Q: What does phonons alone in r²SCAN, at 300 K give for CaCuZnAl3 (P-6m2)?
A: The mean free path of conduction electrons at 300 K with the r2SCAN meta-GGA is 14.6 nm.

Task: estimate the phonons alone in r²SCAN, at 300 K result for cubic Li2PdAu (Fm-3m, no. 225).
Answer: mean free path of conduction electrons at 300 K with the r2SCAN meta-GGA 26.9 nm

Q: What does phonons alone in r²SCAN, at 300 K give for V5MoN6 (P-62m)?
A: The mean free path of conduction electrons at 300 K with the r2SCAN meta-GGA is 25.8 nm.

Task: estimate the phonons alone in r²SCAN, at 300 K result for tetragonal Ta9W (P4/m, no. 83).
Answer: mean free path of conduction electrons at 300 K with the r2SCAN meta-GGA 3.4 nm

Task: estimate the phonons alone in r²SCAN, at 300 K result for orthorhombic TbScGeSiH2 (Amm2, no. 38).
Answer: mean free path of conduction electrons at 300 K with the r2SCAN meta-GGA 10.9 nm

Q: What does phonons alone in r²SCAN, at 300 K give for rhombohedral Ti7Cd3C4 (R-3m, no. 166)?
A: The mean free path of conduction electrons at 300 K with the r2SCAN meta-GGA is 7.1 nm.

Q: What does phonons alone in r²SCAN, at 300 K give for Dy4MgAl3B16 (Pmm2)?
A: The mean free path of conduction electrons at 300 K with the r2SCAN meta-GGA is 21.1 nm.

Q: What does phonons alone in r²SCAN, at 300 K give for MgCuGe (F-43m)?
A: The mean free path of conduction electrons at 300 K with the r2SCAN meta-GGA is 13.2 nm.

Task: estimate the phonons alone in r²SCAN, at 300 K result for hexagonal Ti6Si2B (P-62m, no. 189).
Answer: mean free path of conduction electrons at 300 K with the r2SCAN meta-GGA 6.6 nm

Q: What does phonons alone in r²SCAN, at 300 K give for orthorhombic CaScAlSi2 (Pnma, no. 62)?
A: The mean free path of conduction electrons at 300 K with the r2SCAN meta-GGA is 11.2 nm.

Q: What does phonons alone in r²SCAN, at 300 K give for cubic Sc6Zr2N7 (Fm-3m, no. 225)?
A: The mean free path of conduction electrons at 300 K with the r2SCAN meta-GGA is 10.3 nm.

Q: What does phonons alone in r²SCAN, at 300 K give for rhombohedral NaSrTa2O6 (R-3, no. 148)?
A: The mean free path of conduction electrons at 300 K with the r2SCAN meta-GGA is 12.5 nm.